Computed values

crystal  method  remark  formation energy when neutral (from solid Te and solid Se) [eV]
Te at the Se site of a free-standing 2H-phase Janus WSSe monolayer  HSE06  not checked against measurements  0.96